Computed values

Calculations on boron-doped wurtzite GaN (16.7% of cation sites) (uniform switching path through layered-hexagonal, (0001) film, ε_biax = -1%, one quasirandom Ga40B8N48 cell) with PBEsol yield a ferroelectric polarization P_s along c, half of the total reversal 2P_s of 145.9 μC cm⁻².
With r2SCAN+rVV10, we obtain for polar orthorhombic (Pca21) ZrO2 ((111) orientation, +3% biaxial strain, uniform P reversal, polar ↔ spacer layer exchange) (remark: not checked against measurements) a ferroelectric polarization P_s along c, half of the total reversal 2P_s of 42.5 μC cm⁻² and a spontaneous polarization P_s perpendicular to the film plane of 23.9 μC cm⁻².
Calculations on scandium-doped wurtzite GaN (41.7% of cation sites) (uniform switching path through layered-hexagonal, (0001) film, ε_biax = +1%, one quasirandom Ga28Sc20N48 cell) with PBEsol yield a ferroelectric polarization P_s along c, half of the total reversal 2P_s of 105.4 μC cm⁻².
Calculations on wurtzite AlN with Y on 16.7% of the cation sites ((0001) film at -2% biaxial strain, one quasi-random Al40Y8N48 cell, uniform polarization reversal through the layered hexagonal structure) with r2SCAN+rVV10 yield a ferroelectric polarization P_s along c, half of the total reversal 2P_s of 131.0 μC cm⁻², an average anion displacement during polarization switching, measured against the cations of 1.245 Å and a path-averaged Z* per anion of -2.93 e.
With LDA, we obtain for yttrium-doped wurtzite Al0.75Sc0.25N (16.7% of cation sites) (uniform switching path through layered-hexagonal, (0001) film, ε_biax = +1%, one quasirandom Al28Sc12Y8N48 cell) a ferroelectric polarization P_s along c, half of the total reversal 2P_s of 89.5 μC cm⁻².